Computed values

Compound, Space group, Case, Method, Remark, Result
δ-ZnCl2(100), -, "top Zn atom (originally bonded to 4 Cl) carrying 1 THF, 1.82 nm² cell", r²SCAN+rVV10, -, "q_Bader(Zn) 1.26 e; summed ligand Bader charge 0.05 e; Δz of the Zn atom (positive outward) 0.55 Å; smallest bond length linking the zinc atom to the surface 2.33 Å; remaining surface coordination of the Zn atom, ligands excluded 4"
"fluorinated (101̄0)-oriented wurtzite ZnO, fluorine areal density 11.9×10¹⁴ cm⁻²", -, "top Zn atom (originally bonded to 4 F and 1 O) carrying 1 TMEDA (TMEDA = tetramethylethylenediamine), A = 1.34 nm² per surface cell", r²SCAN+rVV10, "a state may be metastable; the surface is metastable, as it has a lower form", "q_Bader(Zn) 1.32 e; summed ligand Bader charge 0.32 e; Δz of the Zn atom (positive outward) 1.42 Å; smallest bond length linking the zinc atom to the surface 1.98 Å; remaining surface coordination of the Zn atom, ligands excluded 3"
ZnF₂(110) facet, -, "top Zn atom (originally bonded to 5 F) carrying 2 CO, A = 1.65 nm² per surface cell", r²SCAN+rVV10, a state may be metastable, "q_Bader(Zn) 1.44 e; summed ligand Bader charge 0.14 e; Δz of the Zn atom (positive outward) 1.14 Å; smallest bond length linking the zinc atom to the surface 1.98 Å; remaining surface coordination of the Zn atom, ligands excluded 4"
bixbyite In2O3, Ia-3, "Zn on In's site, on the 24d site with 6 O neighbours at a mean 2.19 Å", r2SCAN, this charge state isn't settled, QTAIM charge of the Zn atom with the defect in the +3 charge state 1.45 e
2H-WSe₂, P6₃/mmc, interstitial Zn atom (Znᵢ), r²SCAN+rVV10, -, QTAIM charge of the Zn atom with the defect in the +2 charge state 0.91 e; QTAIM charge of the Zn atom with the defect in the +1 charge state 0.75 e; QTAIM charge of the Zn atom with the defect in the 0 charge state 0.57 e